LAK on r2SCAN geometries gives an O atom (bonded to 2 Ga and 2 Zn; 3.86 Å from the defect) at interstitial H (charge -1; as H on metal; nearest metals Zn at 1.6 Å, Zn at 1.8 Å, In at 2.7 Å, Zn at 3.2 Å and Zn at 3.6 Å) in a-InGaZnO4 (cooling rate 270 K/ps) (remark: such values missed their lab check; a learned potential made the glass; the structure isn't a minimum in HSE06; usually not the lowest form at this charge) an oxygen-17 quadrupolar coupling C_Q of -2.71 MHz.
r2SCAN ΔSCF on r2SCAN+rVV10 geometries gives an N atom (in C6H18HfN3OZn; bonded to 2 C and Hf; one of 2 alike) of the adsorbed product of the step Zn-O-H* + Hf(NMe2)4 → Zn-O-Hf(NMe2)3* + HNMe2 (earlier: ZnMe2 binds at O-H and loses Me as CH4, then H2O replaces the grafted group's Me with OH, releasing CH4) on α-cristobalite SiO2(101) surface with 4.9 single silanol groups per nm² (coverage 0.61 per nm²) (remark: not checked against measurements; the product may have lower forms) a core-level shift (CLS) of N 1s referenced to the N atom with 2 C and one Hf as nearest neighbors in an isolated Hf(NMe2)4 molecule of 0.69 eV, a nitrogen 1s chemical shift (initial-state part, relative to nitrogen bonded to 2 C and Hf in TDMAH vapour) of 1.12 eV and a part of the N 1s core-level shift arising from screening of the core hole, referenced to N bonded to 2 C and Hf in tetrakis(dimethylamino)hafnium vapor of -0.43 eV.